Simulation summary

NbMnB2 [Amm2, no. 38] | PET-OMat-S (machine-learned potential) | energy of formation: -0.54 eV per atom
LiScS2 [P3m1, no. 156], biaxial ε∥ = -1%, (0001) plane | PBE+D3(BJ) | strain normal to the (0001) plane: 0.939 %